First-principles data

Formula	Case	Functional	Remark	Result
regular Si-O bonding site near the all-amorphous interface of HfO2 on SiO2	1.3 Å into the amorphous SiO2 from interface 1, total charge 0, reaction: Si-O + H2O → Si-OH + H-O	RPBE + transition-state theory with a kT/h prefactor	one path at one site in one model; not checked against measurements	log10 of the forward rate constant (s⁻¹) from the ZPE-corrected barrier at 125 °C -32.7; log10 of the forward rate constant (s⁻¹) from the ZPE-corrected barrier at 400 °C -13.8; log10(k_rev/s⁻¹) with zero-point energy correction at 125 °C -1.3; log10(k_rev/s⁻¹) with zero-point energy correction at 400 °C 4.7
Si dangling-bond defect (nearest neighbors: two O, one Si) near the Si0.75Ge0.25(110)/SiO2 interface with the Si0.75Ge0.25 epitaxially strained to Si	1.4 Å into the amorphous SiO2 from interface 1, total charge 0, reaction: Si-H + H2O → Si-OH + H2	HISS + transition-state theory with a kT/h prefactor	one path at one site in one model; not checked against measurements	log10 of the forward rate constant (s⁻¹) from the ZPE-corrected barrier at 125 °C -8.8; log10 of the forward rate constant (s⁻¹) from the ZPE-corrected barrier at 400 °C 0.3
O vacancy near the interface of SiO2 on relaxed Si0.25Ge0.75(001)	0.1 Å into the Si0.25Ge0.75 from interface 1, total charge 0, reaction: Si-Si + H2O → Si-OH + H-Si	r2SCAN+rVV10 + transition-state theory with a kT/h prefactor	one path at one site in one model; not checked against measurements	log10 of the forward rate constant (s⁻¹) from the ZPE-corrected barrier at 125 °C -11.2; log10 of the forward rate constant (s⁻¹) from the ZPE-corrected barrier at 400 °C -1.1; log10(k_rev/s⁻¹) with zero-point energy correction at 125 °C -8.8; log10(k_rev/s⁻¹) with zero-point energy correction at 400 °C 0.3
silicon dangling bond with three carbon back bonds near the interface between SiO2 and the polar surfaces of 4H-SiC	0.8 Å into the 4H-SiC from interface 1, the Si face, (0001), of 4H-SiC against SiO2, total charge 0, reaction: Si• + H2 → Si-H + H	LC-ωPBE + transition-state theory with a kT/h prefactor	one path at one site in one model; the released atom ends up bonded, not free; the same calculation in HSE06 missed its lab check	log10 of the forward rate constant (s⁻¹) from the ZPE-corrected barrier at 125 °C 0.3; log10 of the forward rate constant (s⁻¹) from the ZPE-corrected barrier at 400 °C 5.7; log10(k_rev/s⁻¹) with zero-point energy correction at 125 °C -16.2; log10(k_rev/s⁻¹) with zero-point energy correction at 400 °C -4.1